Calculated properties

Q: What does optB88-vdW//rev-vdW-DF2 give for the reaction Al(C2H5)3* → Al(C2H5)2* + C2H5* on Al/Sc-terminated Al3Sc(111) precovered with 2.5 Me-amd per nm² (2.03 nm² cell, Me-amd: N,N'-dimethylacetamidinate) (remark: the same calculation in rev-vdW-DF2 missed its lab check on clean surfaces' barriers; the layer rearranges into a higher form than its reference, and a lower one may exist; the clean surface's cell may differ in width)?
A: The transition-state energy relative to that on the clean surface, both referenced to the gas phase is 1.09 eV.

Q: What does r2SCAN+rVV10//rev-vdW-DF2 give for the elementary step CH₃OH(ad) → CH₃O(ad) + H(ad) on acac-modified Rh(211) (ligand density 1.7 nm⁻²) (1.78 nm² cell, acac: acetylacetonate) (remark: the same calculation in rev-vdW-DF2 missed its lab check on clean surfaces' barriers; the barrier may be too high, as the path starts above the reactants' lowest state; the slab's lower magnetic state isn't used; the clean surface's cell may differ in width)?
A: The transition-state energy relative to that on the clean surface, both referenced to the gas phase is 0.06 eV.